Simulation summary

GGA-PBEsol predicts that ordered PdTe0.5Se0.5S (P21) (2:2 superlattice) has a volume of 21.7 Å3/atom. HSE predicts that LaScZr2P4 (P21/m) (2:2 superlattice) has a calculated energy gap of 0.00 eV.